Simulation summary

Task: estimate the r²SCAN with HSE06 band edges result for S vacancy in sulvanite-type Cu3TaS4 (space group P-43m).
Answer: ε(0/1+) − E$_{v}$ 1.08 eV, E$_{c}$ − ε(0/1+) 1.84 eV, ε(1-/0) − E$_{v}$ 2.39 eV and E$_{c}$ − ε(1-/0) 0.53 eV

Task: estimate the DFT-HSE06 result for the point defect V$_{Hf}$ in m-HfO$_{2}$ (remark: v_Hf(-4) may not be converged).
Answer: spin magnetic moment in the -4 charge state 0 μ_B

Q: What does DFT-r2SCAN give for the (110) surface of L12 MnZn3 (space group Pm-3m) (ending in 2 Zn over MnZn and, on the other side, ending in MnZn over 2 Zn)?
A: The average surface energy is 1.39 J/m2 and the mean tensile surface stress averaged over in-plane directions is 1.0 N/m.

Task: estimate the r²SCAN with HSE06 band edges result for the point defect Li$_{Al}$ in α-LiAlSi$_{2}$O$_{6}$ (remark: further charges may be stable).
Answer: ZPL energy for electron capture by the -1 charge state 4.80 eV, Franck–Condon relaxation energy on electron trapping by the -1 charge state 1.56 eV, average phonon energy ⟨ħω⟩ for electron trapping at a defect of charge -1 86 meV, S (Huang–Rhys, lower bound) for e⁻ capture at q = -1 18.2, classical barrier for nonradiative electron capture in the -1 charge state 1.69 eV and peak photon energy emitted if electron capture by the -1 charge state is radiative 3.25 eV

Q: What does DFT-r2SCAN give for a random substitutional alloy of Cu$_{2}$CdSiSeS$_{3}$ (space group Pmn2$_{1}$)?
A: The average first-neighbour Cu–Se interatomic distance is 2.43 Å, the average first-neighbour Cu–S interatomic distance is 2.30 Å, the average first-neighbour Cd–Se interatomic distance is 2.64 Å, the average first-neighbour Cd–S interatomic distance is 2.56 Å, the average first-neighbour Si–Se interatomic distance is 2.28 Å and the average first-neighbour Si–S interatomic distance is 2.15 Å.

Task: estimate the DFT-HSE06 result for the (0001) CsFe$_{3}$(SeO$_{3}$)$_{2}$F$_{6}$ surface (space group P$\bar{3}$m1) (terminated by half a plane of Cs over 3 O, from the bulk band edges).
Answer: EA 2.86 eV

Task: estimate the r²SCAN with HSE06 band edges result for the point defect Al$_{Mg}$ in Ag$_{2}$MgSnS$_{4}$ (space group P$\bar{4}$2m) (at the chemical potential limit most favorable to the defect) (remark: further charges may be stable).
Answer: defect formation energy of the +1 charge state for E$_{F}$ at the valence band edge -0.44 eV and defect formation energy of the -1 charge state for E$_{F}$ at the valence band edge 2.71 eV

Task: estimate the DFT-r2SCAN result for the (211) Zr$_{2}$CoH$_{5}$ surface (space group P4/ncc) (terminated by H over H and H).
Answer: outward relaxation of surface H atoms relative to the slab center -0.30 Å

Q: What does DFT-HSE06 give for the (Au$_{Si}$–Fe$_{i}$) defect complex in diamond cubic Si (space group Fd$\bar{3}$m) (remark: another spin is within 0.1 eV)?
A: The spin magnetic moment in the 0 charge state is 3 μ_B and the spin magnetic moment in the -1 charge state is 4 μ_B.

Task: estimate the r²SCAN+rVV10 result for the (001) C$_{12}$H$_{8}$Cl$_{2}$N$_{4}$Ni surface (space group P2$_{1}$/c) (terminated by N over C).
Answer: Ni magnetic moment (topmost sites, within atomic spheres) 1.59 μ_B

Task: estimate the DFT-r2SCAN result for the (01-12) surface of BaZnMo2O8 (space group P-3m1) (ending in 2 O over O).
Answer: outward relaxation of surface O atoms relative to the slab center -0.07 Å

Task: estimate the r²SCAN with HSE06 band edges result for the point defect V$_{P}$ in 3C-GaP (remark: further charges may be stable).
Answer: ε(3-/2-) − E$_{v}$ 2.08 eV and E$_{c}$ − ε(3-/2-) 0.18 eV